First-principles data

Er2Ir3Ga intermetallic (R-3m, rhombohedral) by HSE -> total magnetic moment per atom 1.02 μB/atom